First-principles data

| crystal | symmetry | functional | result |
|---|---|---|---|
| TlNaK2Cl6 | No. 14 | DFT (r2SCAN) | r²SCAN energy gap without spin-orbit interaction 2.85 eV |
| ZnIr3Y2Si4 | No. 115 | DFT (r2SCAN) | first-neighbor distance r(Ir–Si) 2.35 angstrom; first-neighbor distance r(Zn–Si) 2.48 angstrom; first-neighbor distance r(Y–Si) 3.11 angstrom |
| C8H5Mn2NO8 | No. 2 | hybrid DFT (HSE06) | calculated lowest direct bandgap 2.29 eV |
| Ti2Mn3Al | P4/mmm | DFT (r2SCAN) | mean Bader basin volume V_Bader of Ti 11.2 Å^3; mean Bader basin volume V_Bader of Mn 17.3 Å^3; mean Bader basin volume V_Bader of Al 13.2 Å^3 |
| La4Bi2PSe | P2/m | r2SCAN+rVV10 | real part of the dielectric function at 633 nm 8.5; imaginary part of the dielectric function at 633 nm 7.1 |
| MnCdSrF6 | No. 102 | r2SCAN+U shifted to the HSE06 gap | no(589 nm) 1.48; real part of the refractive index for E ∥ c at 589 nm 1.50 |
| AlAcTeO6 | No. 163 | DFT (r2SCAN) | calculated smallest direct gap including spin–orbit coupling (SOC) 4.33 eV |
| Al7Mn5Zr | No. 8 | DFT (r2SCAN) | formation enthalpy -0.3 eV/atom |